r²SCAN with a full core hole gives the O atom (of those within 4 Å) whose 1s level changes most at an O vacancy (charge 0) in amorphous In-Ga-Zn-O (In:Ga:Zn = 1:2:1) (remark: such values missed their lab check; a learned potential made the glass; some sites include a lasting rearrangement of the glass) a 1σ spread in the O K-edge centroid shift across 32 sites of 0.20 eV, an average shift in the center of gravity of the O K-edge absorption relative to the same atom without the defect (7 sites with 2 Ga and 1 Zn nearest neighbors) of -0.06 eV, an average shift in the center of gravity of the O K-edge absorption relative to the same atom without the defect (3 sites with 2 In and 1 Ga nearest neighbors) of -0.02 eV, an average shift in the center of gravity of the O K-edge absorption relative to the same atom without the defect (4 sites with 1 In and 2 Ga nearest neighbors) of -0.05 eV, a per-atom defect-induced shift of the O K-edge centroid, averaged over the 9 O sites coordinated by 1 In, 1 Ga and 1 Zn of 0.14 eV and a per-atom defect-induced shift of the O K-edge centroid, averaged over the 3 O sites coordinated by 1 In, 1 Ga and 2 Zn of -0.24 eV.

LAK with a full core hole on r²SCAN geometries gives a hydroxyl's O at interstitial H (charge +1) in amorphous In-Ga-Zn-O (In:Ga:Zn = 1:3:6) (remark: such values missed their lab check; a learned potential made the glass; some sites aren't minima in HSE06; some sites include a lasting rearrangement of the glass) a 1σ spread in the O K-edge centroid shift across 31 sites of 0.23 eV, an average shift in the center of gravity of the O K-edge absorption relative to the same atom without the defect (7 sites with 1 Ga and 1 Zn nearest neighbors) of 0.96 eV, an average shift in the center of gravity of the O K-edge absorption relative to the same atom without the defect (3 sites with 1 Ga and 2 Zn nearest neighbors) of 0.74 eV, an average shift in the center of gravity of the O K-edge absorption relative to the same atom without the defect (3 sites with 1 In and 1 Zn nearest neighbors) of 0.95 eV, an average shift in the center of gravity of the O K-edge absorption relative to the same atom without the defect (6 sites with 1 In and 2 Zn nearest neighbors) of 1.04 eV and a ΔE<sub>centroid</sub>(O K-edge), defect minus pristine at the same atom, mean of 8 sites bonded to 3 Zn of 0.94 eV.